Computed values

DD-RSH-CAM run on ordered AlSb0.75As0.25 (P-43m), Ru_i, an ordered alloy finished: shortest Ru–Al separation, defect charge +2 = 2.74 Å, shortest Ru–Al separation, defect charge +1 = 2.70 Å
r2SCAN+rVV10 run on (-111) face of monoclinic-phase HfO2 hydroxylated to 2.3 terminal and 2.3 bridging OH nm⁻² with 2.3 coadsorbed H2O nm⁻², Mo atom (bonded to 2 O and 2 Cl, and to 2 O of the surface) of intact adsorbed MoO2Cl2, coverage 0.76 per nm² (remark: a bond of the surface opens) finished: minimum bond distance r_min(Mo–O) = 1.68 Å, distance from Mo to its farthest bonded O neighbor = 1.77 Å, minimum bond distance r_min(Mo–Cl) = 2.30 Å, distance from Mo to its farthest bonded Cl neighbor = 2.55 Å, smallest r(Mo–O) to a substrate atom = 2.01 Å, longest Mo–O bond length to the surface = 2.25 Å
rev-vdW-DF2//r2SCAN+rVV10 run on F-terminated m-ZrO2(-111) (18.0 F nm⁻²), reaction Zr(HCOO)3* + F* + HCOOH(g) → Zr(HCOO)4* + HF(g) at a top Zr atom (originally bonded to 6 F; already out on the surface, 6.4 Å from its lattice site), in a rebuilt form of the surface, 1.33 nm² cell (remark: not checked against measurements; includes a rearrangement of the surface; the last uptake includes an O atom's return to its site; the surface has many rebuilt forms, and lower ones may exist; the surface is metastable, as it has a lower form) finished: reaction energy ΔE for taking up the ligand = -0.19 eV
BEEF-vdW on rev-vdW-DF2 geometries run on bare Ir(111), ordered monolayer of the carboxylic acid C5H10O2 (R-COOH → RCOO* + ½ H2, R = butyl), 4.49 molecules per nm², 2 per cell (remark: not checked against measurements; a thicker slab probably binds a little more strongly) finished: SAM formation energy per molecule vs the unfunctionalized surface and gas-phase precursor (negative if exothermic) = -0.68 eV
RPBE on rescaled r2SCAN geometries run on MoN (Pnma), O trapped at a vacancy of N (remark: not checked against measurements; the lowest interstitial has a host atom off its site, which may take a high barrier to reach; in the undisturbed crystal it would dissolve less, bind to vacancies much more strongly and perhaps move faster) finished: log₁₀ cv for 50% O trapping at 100 °C (cv in vacancies per host atom) = -50.8, log₁₀ cv for 50% O trapping at 400 °C (cv in vacancies per host atom) = -28.2, log₁₀ cv for 50% O trapping at 800 °C (cv in vacancies per host atom) = -17.6
ωB97M-V/SMD//B3LYP-D4 run on the aqueous oxidation of the Si-Si bond of SiF-Si at a corner of a ten-atom cage cut from silicon and capped with H, as on a (111) face (a cluster model of silicon) by H2O2 with HCl, 3 further explicit waters, etchant at 1 mol/L, its parts already together, multistep oxidation (remark: this method missed its lab check; the change with temperature is unreliable) finished: effective activation Gibbs energy at 80 °C (maximum rise above the lowest preceding minimum, reactants included) = 110.9 kJ mol⁻¹, log10 of the Eyring rate constant per bond (s⁻¹) at 80 °C and 1 M preassociated etchant = -3.5
DFT-HSE06 run on a regular Si-Si bond with added F near the interface of SiO2 on Si(001) (model 2), 1.9 Å into the Si from interface 1 (remark: one site in one model; the passivant doesn't stay bonded at the defect; the defect moves or rebonds away from this site; its rebonding leaves an atom further out short of a bond) finished: spin-only total magnetic moment of the supercell, charge state -1 = 0.00 μ_B, minimum bond length at the F atom (F–Si bond), charge state -1 = 1.693 Å, atomic charge of F in the intrinsic atomic orbital basis, charge state -1 = -0.59 e
DD-r2SCAN run on corundum (aluminum oxide), C_O–Y_Al pair, in its lowest form at each charge (remark: not checked against measurements) finished: ΔV_rel (q = -1, EF = EV) = 20.0 Å³, Ω_rel for q = -1 with EF at the conduction-band minimum = 11.9 Å³
LAK on r2SCAN geometries run on amorphous In-Ga-Zn oxide (In:Ga:Zn = 4:1:1), In atom (bonded to 5 O and 1 H; to 6 O without the defect; 2.06 Å from the defect) at an O vacancy holding two H (charge +2; as one H on metal and a hydroxyl; the missing O was bonded to 3 In and 1 Zn; nearest metals In at 2.1 Å, In at 2.3 Å, Zn at 2.3 Å, In at 2.6 Å and Ga at 3.3 Å) (remark: such values missed their lab check, which had only other elements; a learned potential made the glass) finished: ¹¹⁵In C_Q = 136 MHz
DD-PBE0 on HSE06 geometries run on rutile germania (P4_2/mnm), Au_Ge, charge -1, spin 1, about D2h symmetry, nucleus: Ge with 6 O at 1.81 to 1.92 Å, 3.47 Å from the atom with the most spin, mean of 4 alike finished: ⁷³Ge NQCC (eQV_zz/h) = 31.9 MHz, N↑ − N↓ in the atom's Voronoi cell = 0.003 electrons
rev-vdW-DF2 run on the reaction Ti(N(CH3)2)2Cl2* + SiCl3* → Ti(N(CH3)2)2Cl* + SiCl4* on Si/Ti-terminated C54-TiSi2(131) (axes a < b < c) (remark: this method missed its lab check; close to its periodic image, so may depend on the cell's size; only an estimate, as no saddle converged; further bonds break past the saddle; the top lies below the separated reactants or products) finished: activation energy relative to the separately adsorbed reactants = 1.34 eV
LC-ωPBE-D3(BJ)/SMD//B3LYP-D4 run on attack of HF2⁻, accompanied by NH4⁺, that cleaves the Ga–N bond of Ga(OH)2(H2O)-NHGa(OH)2(H2O) (a molecular model of GaN) in water, 3 further explicit waters, etchant at 1 mol/L, its parts already together, an alternative to the lowest path found, a path on which the metal first binds the new group (remark: this method missed its lab check; the metal has fewer neighbors than in many solids, so may react far more easily than its film; the metal may hold too few waters; ωB97M-V's barriers on metals are below measured ones; forms with a further bridge, which can be much lower, were left out) finished: effective activation Gibbs energy at 25 °C (maximum rise above the lowest preceding minimum, reactants included) = 73.7 kJ mol⁻¹
DFT-r2SCAN run on amorphous In-Ga-Zn oxide (In:Ga:Zn = 2:3:1), O atom (bonded to 1 Ga and 3 Zn; 3.75 Å from the defect) at an O vacancy (charge 0; the missing O was bonded to 3 In; nearest metals In at 1.8 Å, In at 2.0 Å, In at 2.5 Å, Zn at 3.4 Å and Ga at 3.5 Å) (remark: such values missed their lab check; a learned potential made the glass) finished: ¹⁷O QCC (C_Q) = -1.74 MHz, ηQ = 0.59
DFT-r2SCAN run on monoclinic zirconium dioxide, C_O–La_Zr pair, charge +3, on the O site with 3 Zr at 2.05 to 2.16 Å finished: Bader charge of one O atom 1.7 Å from the defect center = -1.32 e, Bader charge of one O atom 2.4 Å from the defect center = -1.30 e, Bader charge of one O atom 2.7 Å from the defect center = -1.35 e, Bader charge of one Zr atom 2.7 Å from the defect center = 2.60 e, Bader charge of one O atom 2.8 Å from the defect center = -1.36 e, average Bader charge of 2 O atoms 2.9 Å from the defect center = -1.31 e
HSE06-D3(BJ)//r2SCAN+rVV10 run on (111) BaF2, reaction Ba(NH3)* + 2 F* → Ba vacancy + BaF2(NH3)(g) at a top Ba atom (originally bonded to 7 F), 1.48 nm² cell (remark: not checked against measurements) finished: energy change on desorption of the etch product = 5.68 eV
HSE06 on r2SCAN geometries run on a-In–Ga–Zn–O with cation ratio In:Ga:Zn = 2:1:3, O atom (bonded to 1 Ga and 3 Zn; 3.08 Å from the defect) at interstitial H (charge +1; as a hydroxyl; nearest metals Zn at 2.3 Å, Zn at 2.5 Å, Zn at 2.5 Å, Zn at 2.6 Å and Ga at 2.8 Å) (remark: such values missed their lab check; a learned potential made the glass) finished: ¹⁷O QCC (C_Q) = 2.74 MHz